DFT results

| Formula | Symmetry | Functional | Remark | Highest zone-center phonon frequency [cm⁻¹] |
|---|---|---|---|---|
| Zn2SSe | R3m | DFT-PBEsol | without LO-TO splitting | 301 |